Formula, Space group, Case, Functional, Remark, Result, experiment
Rb₂ZrClBr₅, I4mm, -, HSE06 hybrid DFT, -, computed widest gap near the Fermi level 3.872 eV; computed gap between filled and empty levels 3.872 eV, -
ilmenite-type ZnGeO₃, R-3, "Nb substitutional on Zn, 1/8 substitution", PBE0-1/3, -, computed widest gap near the Fermi level 4.322 eV; net spin moment of the cell 3 μB; largest spin moment on one atom 1.694 μB, -
ThTl2F6, P-62m, "neutral Tl interstitial, 27-atom cell", r2SCAN meta-GGA, "doubtful: the cell, or its vacuum, may be too small for this result", computed widest gap near the Fermi level 1.478 eV, -
ferroelectric LiNbO₃, -, "Cu substitutional on Li, 25% Cu doping", HSEsol, -, computed widest gap near the Fermi level 2.674 eV; computed gap between filled and empty levels 2.674 eV, "undoped LiNbO3 (trigonal, R3c): band gap 4.0 eV"